DFT results

Compound & System & Theory & Remark & Result \\
\hline
fluorinated anatase TiO2(101), with 10.3 F per nm² & reaction TiCl* + F* + HCl(g) → TiCl2* + HF(g) at a top Ti atom (originally bonded to 4 O and 2 F), 1.16 nm² cell & ωB97M-V//r2SCAN+rVV10 & not checked against measurements; a state may be metastable & ΔE_rxn for the ligand-uptake step 0.37 eV \\
reaction MoCp2Cl2* + AlH2* → MoCp2Cl* + AlH2Cl* on Mo(110) & - & RPBE//rev-vdW-DF2 & the path may rise further; the barrier may be far too high, as the path may not begin at the reactant's lowest pose; only an estimate, as no saddle converged & barrier height from the separately adsorbed reactants 0.70 eV \\